[r²SCAN+rVV10] Cs₂Sb in Pnma: atomization energy per atom = 2.07 eV/atom
[r²SCAN] Rb3Sb2Br9 in P-3m1: atomization energy per atom = 2.67 eV/atom
[r²SCAN+rVV10] half-Heusler NiYSb: atomization energy per atom = 5.01 eV/atom
[r²SCAN+rVV10] CePt2 in Fd-3m: atomization energy per atom = 6.63 eV/atom
[diffusion Monte Carlo] NaCl-type calcium selenide, lattice parameters and atomic positions from r2SCAN+rVV10: atomization energy per atom = 4.54 eV/atom [observed: cohesive energy 185 kcal/mol (six-coordinate structure)]
[r²SCAN] ZnB₁₂O₂₄H₁₀ in P2₁/c: atomization energy per atom = 5.59 eV/atom
[r²SCAN+rVV10] cubic perovskite calcium titanate: atomization energy per atom = 6.58 eV/atom
[r²SCAN+rVV10] tenorite (cupric oxide): atomization energy per atom = 4.28 eV/atom [observed: cohesive energy 744.8 kJ/mol, or 3.86 eV per atom (298.15 K, atomisation enthalpy at 298 K)]